Calculated properties

trigonal In$_3$AlGa$_2$P$_3$As$_3$ in P31m by PBE -> Voigt–Reuss–Hill shear modulus 32.34 GPa, modulus of elasticity (Hill average) 81.66 GPa, highest zone-center phonon frequency of the computed cell 346.2 cm⁻¹, mixing energy relative to InGaPAs and InAlPAs in the P3m1 structure 1.344 meV per atom, polycrystalline Poisson's ratio ν (Hill average) 0.263, empirically estimated Vickers hardness 4.883 GPa
rhombohedral ordered PtS$_{0.5}$Te$_{0.5}$ in R3m, 2D sheet, number of layers: 3 by optB88-vdW -> density of states within about 0.2 eV of the Fermi energy 0.535 states/eV per atom
rhombohedral ordered InSe$_{0.5}$S$_{0.5}$ in R3m, 2D sheet, number of layers: 2 by r²SCAN+D3(BJ) -> ionization potential 6.00 eV
tetragonal ordered Sr$_{0.375}$Ca$_{0.625}$ in I4/mmm by SevenNet-l3i5 (machine-learned potential) -> atomic volume 46.9 Å³ per atom
monoclinic ordered TiSi$_{0.875}$Ge$_{0.125}$ in C2/m, As atom occupying a Si lattice site (AsSi) (site 3 of 4), substituted fraction x = 1/14 by LDA (remark: doubtful: it includes the strain energy of another functional's geometry) -> substitutional energy -0.21 eV
triclinic In$_2$PO$_5$ in P$\bar{1}$ by PBEsol -> ΔE$_f$ -1.96 eV per atom
monoclinic GaBAl$_2$N$_4$ in Pm by PBEsol -> ΔE$_f$ -1.05 eV per atom
tetragonal PdAs$_2$ in I4/mmm by PBE+D3(BJ) -> ΔE$_f$ -0.08 eV per atom